Simulation summary

ωB97X-D3(BJ) predicts that the gas-phase formation of SnBrCl and BBr<sub>2</sub>Cl from SnCl<sub>2</sub> and BBr<sub>3</sub> via ligand exchange has a d(Sn-Cl) for the reacting bond of reactant 1 of 2.35 Å, a BO_Mayer(Sn–Cl) of the reacting bond in reactant 1 of 1.01, a Sn Hirshfeld charge (first reactant) of 0.49 e, a bond distance d(B–Br) (reactant 2, reacting bond) of 1.89 Å, a Mayer bond order of the reacting B-Br bond in the second reactant of 1.38 and a Hirshfeld charge on B in the second reactant of 0.09 e.